First-principles data

formula  symmetry  system  measured  theory  calculated Eg [eV]
RuCuZn2  R-3m  -  -  HSEsol  0.00
Bi2NiO6(001) surface  P4_2/mnm, tetragonal  film thickness 4.9 Å  -  DFT-LDA  0.00
GaY2Ge2  C2/m, monoclinic  -  -  HSE  0.00
V2NbS6  P-31m, trigonal  -  -  rVV10  0.00
Cu2MnMgS4(100) surface  I-42m, tetragonal  film thickness 8.0 Å  -  DFT-LDA  0.15
tetragonal triuranium silicide(101) surface  -  film thickness 4.8 Å  bulk U3Si (I4/mcm): band gap = 0 eV (metallic, no gap)  PBEsol+SOC  0.00
AlAuS2(101) surface  P4_2/m, tetragonal  film thickness 8.3 Å  -  mTASK  3.69
FeTaGe(11-20) surface  P6_3mc, hexagonal  film thickness 6.1 Å  -  r²SCAN  0.00
AgZn2GaS4  I-42m  (100) surface, 8.2 Å film  -  HISS  2.96
GaIn2Mg3Ca3  -  (10-10) slab, about 14 Å thick, orientation given in the ordered crystal's axes, with lithium in place of the outermost calcium  -  WC  0.00
Na4LiI5  Immm  -  -  optB88-vdW  3.92
Al4CdSbAs3Se  Pm, monoclinic  -  -  HSE  1.60
YCuZn  P-62m  (10-10) surface, 6.1 Å film  -  GGA-PBEsol  0.00
AlGaCu(100) surface  P4/nmm, tetragonal  film thickness 4.1 Å  -  BEEF-vdW  0.00
fluorite-type PtAl2  Fm-3m  -  band gap = 0 eV (a metal, no gap)  DFT-LDA  0.00
Rb2AsOF5  I4mm, tetragonal  -  -  GGA-PBEsol  3.28
HgCdMg2Se4(11-20) surface  P3m1, trigonal  film thickness 6.4 Å  -  HSE  2.65
Ni2Y3Si2  Immm, orthorhombic  -  -  HSE  0.00
Pt3Sc2Ca(110) surface  P4/mmm, tetragonal  film thickness 9.2 Å  -  HISS  0.00
RhMgSi2  Cmcm, orthorhombic  -  -  GGA-PBEsol  0.00
Sn5PbTe6(010) surface  C2/m, monoclinic  film thickness 6.7 Å  -  SCAN  0.00
GaCd2CuS4  Cm, monoclinic  -  -  EV93  0.35
HfTe2 (hafnium ditelluride)  R-3m, rhombohedral  -  -  DFT-LDA  0.00
Al5Co4Rh(110) surface  P4/mmm, tetragonal  film thickness 8.1 Å  -  r2SCAN+rVV10  0.00
AgSCO3F3  R-3  -  -  HSE06+D3(BJ)  4.73
Cu2PdPt  -  (110) slab, with a thickness of about 8 Å  -  HSEsol  0.00
CrZn4  -  (110) film, about 13 Å thick ({210} on the underlying cubic axes), with Cd for the outermost Zn  -  r²SCAN  0.00
In3HfSc2(110) surface  P4/mmm, tetragonal  film thickness 4.5 Å  -  HSE12s  0.00
Au2Cu3Al2  C2/m  (001) surface, 18.9 Å film  -  HSE  0.00
SnGa2ZnSr  Imm2, orthorhombic  -  -  HISS  0.00
Tl12PdNi  I4/mmm, tetragonal  -  -  GGA-PBEsol  0.00
Co2MoTi3  P4/mmm, tetragonal  -  -  WC  0.00